We ran HSE06+D3(BJ) on a Se vacancy with added N near the interface of amorphous Al2O3 on monolayer WSe2 (1.6 Å into the monolayer WSe2 from interface 1) (remark: one site in one model; shallow levels aren't counted; includes a wider rearrangement of the stack) and found that its q<sub>stable</sub> at E<sub>F</sub> = E<sub>V</sub>(monolayer WSe<sub>2</sub>) is 0.00 e and its stable defect charge at E<sub>C</sub> − E<sub>F</sub> = 0 in 1L WSe<sub>2</sub> is -1 e.
We ran r²SCAN+rVV10 on an extra hydrogen atom in an interstitial position near the boundary between HfO<sub>2</sub> (amorphous) and WSe<sub>2</sub> (monolayer) (site in a-HfO<sub>2</sub> at 5.3 Å from interface no. 1, bound to 1 O in the +1 state and to 3 Hf in the -1 state) (remark: one site in one model; shallow levels aren't counted; its depth differs with its charge) and found that its q<sub>stable</sub> at E<sub>F</sub> = E<sub>V</sub>(monolayer WSe<sub>2</sub>) is 1 e and its stable defect charge at E<sub>C</sub> − E<sub>F</sub> = 0 in 1L WSe<sub>2</sub> is -1 e.